Calculated properties

crystal & space group & system & method & remark & result \\
\hline
MgCd$_{2}$Se$_{2}$Te & Immm, #71 & in the Pb$_{2}$MgSe$_{2}$Te lattice & LDA & - & density of states within about 0.2 eV of the Fermi level 0.192 states/eV per atom \\
ZnRu$_{3}$ & P$\bar{6}$m2, #187 & (10$\bar{1}$0)-plane biaxial strain: -1% & HISS & - & density of states within about 0.2 eV of the Fermi level 0.375 states/eV per atom; mean Fermi velocity 7.389 10⁵ m/s; energy relative to the unstrained cell 5.130 meV/atom; mean in-plane stress, positive in tension -6.281 GPa \\
AlCoMn$_{2}$ & F$\bar{4}$3m, #216 & - & PBEsol & doubtful & largest spin moment on one atom 2.400 μB \\
ZnHgMg$_{2}$Te$_{4}$ & Pmm2, #25 & biaxially strained by +1.6% in the (100) plane, cell otherwise fixed & r²SCAN & doubtful & static dielectric constant 11.6 \\
VTaTi$_{2}$C$_{2}$ & Cm, #8 & - & AM05 & - & formation energy -0.57 eV/atom \\
Ga$_{2}$GeSe & I$\bar{4}$2d, #122 & - & PBEsol+D3 & doubtful & hole mass (harmonic mean over directions) 0.080 m_e \\
Cd$_{2}$SiGeP$_{2}$Bi$_{2}$ & C2, #5 & - & LDA & - & formation energy 0.10 eV/atom \\
TaNi6Sn & P4/mmm & +2% biaxial strain in the (110) plane & PBEsol & without LO-TO splitting & highest zone-center phonon frequency 254 cm-1 \\
ZnHgCdSe$_{3}$ & P3m1, #156 & - & Stillinger-Weber (force field) & - & volume 26.0 Å³/atom \\
Si$_{5}$GeSn$_{4}$ & R3m, #160 & 1 GPa & PBEsol & - & calculated band gap 0.00 eV \\
Zn$_{3}$PbTeSSe$_{2}$ & Cm, #8 & - & PBEsol & - & lowest optical phonon at the zone centre (negative if imaginary) 52.29 cm⁻¹; mean electronic relative permittivity 9.432; long-wavelength refractive index (mean over directions) 3.071 \\
PtRu$_{2}$ & C2/c, #15 & - & HSE06 & - & calculated band gap 0.00 eV \\
Si$_{4}$GeC$_{3}$ & P$\bar{4}$3m, #215 & (001)-plane biaxial strain: -0.8% & r²SCAN & without LO-TO splitting & highest zone-center phonon frequency 674 cm-1 \\
SrKCO$_{3}$F & P$\bar{6}$m2, #187 & (0001)-plane biaxial strain: -1% & r²SCAN & - & energy relative to the unstrained cell 1.698 meV/atom; mean in-plane stress, positive in tension -1.365 GPa \\
AlAgSiO$_{4}$ & I$\bar{4}$, #82 & - & PBEsol & - & elastic constant C33 102.7 GPa; elastic constant C44 38.59 GPa; Poisson's ratio (Hill average) 0.321; longitudinal speed of sound in a polycrystal 5.489 km/s; transverse speed of sound in a polycrystal 2.817 km/s; elastic Debye temperature 396.8 K \\
In2Al2N3As & Cmm2 & - & r2SCAN+D4 & - & formation energy -0.51 eV/atom \\
ZrSc$_{2}$N$_{3}$ & Immm, #71 & - & r²SCAN & - & calculated band gap 0.00 eV \\
TlCs$_{4}$ICl$_{4}$ & I4/m, #87 & - & r²SCAN & - & formation energy -1.95 eV/atom \\
Y4Ru3In & P4/mmm & on the lattice of Sc4Ru3In & PBEsol & - & density of states within about 0.2 eV of the Fermi level 0.532 states/eV per atom \\
indium monosulfide & Pnnm, #58 & (010)-plane biaxial strain: -1.5% & r²SCAN & - & lowest optical phonon at the zone centre (negative if imaginary) 42.05 cm⁻¹; mean electronic relative permittivity 8.079; long-wavelength refractive index (mean over directions) 2.842 \\
silicon tetrachloride & I$\bar{4}$2m, #121 & - & DD-r2SCANH & - & calculated band gap 9.78 eV \\
Zn$_{3}$CdBe$_{2}$Te$_{6}$ & P3m1, #156 & +1.5% shear, axes [1$\bar{1}$00] and [11$\bar{2}$0] & r²SCAN & - & lowest optical phonon at the zone centre (negative if imaginary) 25.01 cm⁻¹; mean electronic relative permittivity 7.478; long-wavelength refractive index (mean over directions) 2.735 \\
GaAl2N3 & Imm2 & - & PBEsol & - & volume 10.8 Å³/atom \\
Al$_{3}$Zn$_{2}$Ag & P2/m, #10 & - & revTPSS & - & density of states within about 0.4 eV of the Fermi level 0.313 states/eV per atom \\